Calculated properties

r²SCAN gives the (111) surface of Zr2Co2In (space group P4/mbm) a work function Φ of 3.83 eV.
r²SCAN predicts that tetragonal TaNb₄Ni₄P₄ (2 3 1) (space group I4/m, tetragonal) (no spin) has a work function Φ of 4.39 eV.
r²SCAN gives the (211) surface of ScPt2Sn (space group Fm-3m) a work function Φ of 4.02 eV.
r²SCAN gives orthorhombic ScNiSi₂ (1 1 0) (space group Cmcm, orthorhombic) (no spin) a work function Φ of 3.73 eV.
r²SCAN predicts that trigonal VCrAl (112̄0) (space group P3̄m1, trigonal) has a work function Φ of 4.63 eV.
PBEsol gives hexagonal ZrTa₂N₂ (0001) (space group P6₃/mmc, hexagonal) a work function Φ of 3.80 eV.
r²SCAN predicts that the (3-2-12) surface of Fe7CoRh6 (space group R-3) has a work function Φ of 4.80 eV.
r²SCAN predicts that tetragonal Nb₂Mn (2 1 3) (space group I4/mmm, tetragonal) (no spin) has a work function Φ of 3.71 eV.
r²SCAN gives the (105) surface of NdMn2Si2 (space group I4/mmm) a work function Φ of 3.63 eV.
r²SCAN gives trigonal Co₁₅Ni₂Pd (21̄1̄2) (space group P3̄1m, trigonal) a work function Φ of 4.97 eV.
r²SCAN predicts that the (130) surface of ZrTi2O2 (space group Cmmm) has a work function Φ of 3.95 eV.
r²SCAN gives orthorhombic TaNiAs (2 1 0) (space group Pnma, orthorhombic) (no spin) a work function Φ of 4.38 eV.